Q: What does r2SCAN+rVV10 give for C6H8N2O2S (space group P-1)?
A: The average C Bader charge is 0.60 e, the average H Bader charge is 0.05 e, the average O Bader charge is -1.22 e, the average N Bader charge is -0.86 e and the average S Bader charge is 0.12 e.

Task: estimate the r²SCAN result for Ta2WMo (space group Fm-3m).
Answer: average Ta Bader charge 0.63 e, average W Bader charge -0.87 e and average Mo Bader charge -0.40 e

Q: What does r²SCAN give for Pt6AuZn (space group P4/mmm)?
A: The average Pt Bader charge is -0.15 e, the average Au Bader charge is 0.06 e and the average Zn Bader charge is 0.83 e.

Q: What does r2SCAN+U give for SrNi2Fe(PO4)3 (space group Imma)?
A: The average Sr Bader charge is 1.72 e, the average Ni Bader charge is 1.41 e, the average Fe Bader charge is 2.04 e, the average P Bader charge is 3.87 e and the average O Bader charge is -1.52 e.

Task: estimate the r2SCAN+U result for Ag3FeCl2F6 (space group C2/m).
Answer: average Ag Bader charge 0.98 e, average Fe Bader charge 2.13 e, average Cl Bader charge -0.37 e and average F Bader charge -0.72 e

Task: estimate the r²SCAN result for Sn3B4O9 (space group P21/c).
Answer: average Sn Bader charge 1.43 e, average B Bader charge 2.44 e and average O Bader charge -1.56 e

Task: estimate the r²SCAN result for RuRh4Pt5 (space group P4/mmm).
Answer: average Ru Bader charge 0.38 e, average Rh Bader charge 0.18 e and average Pt Bader charge -0.22 e

Q: What does r²SCAN give for KTl(CN)4 (space group I41/a)?
A: The average K Bader charge is 0.91 e, the average Tl Bader charge is 1.32 e, the average C Bader charge is 0.82 e and the average N Bader charge is -1.38 e.

Task: estimate the r2SCAN+U+rVV10 result for FeTe3O7Cl (space group P21/c).
Answer: average Fe Bader charge 1.94 e, average Te Bader charge 2.45 e, average Cl Bader charge -0.68 e and average O Bader charge -1.23 e

Q: What does r2SCAN+rVV10 give for Tl2Hg2Se2S (space group P-1)?
A: The average Tl Bader charge is 0.59 e, the average Hg Bader charge is 0.41 e, the average Se Bader charge is -0.58 e and the average S Bader charge is -0.83 e.

Q: What does r²SCAN give for Cs2PdCl2F4 (space group I4/mmm)?
A: The average Cs Bader charge is 0.92 e, the average Pd Bader charge is 1.58 e, the average Cl Bader charge is -0.44 e and the average F Bader charge is -0.63 e.

Task: estimate the r²SCAN result for Ca3YS4 (space group Pmmm).
Answer: average Ca Bader charge 1.47 e, average Y Bader charge 1.86 e and average S Bader charge -1.57 e